Simulation summary

Task: estimate the GGA-PBEsol result for a 2D slab of WSSe (+1.5% uniaxial strain along a shortest lattice vector, other dimensions held) (remark: doubtful).
Answer: E_vac − E_VBM 5.15 eV